Simulation summary

| compound | symmetry | functional | in-plane electron effective mass m*_ab [m_e] | electron effective mass along c [m_e] |
|---|---|---|---|---|
| Cs2PoI4 | I4/mmm, No. 139 | r2SCAN+rVV10 | 0.38 | 18 |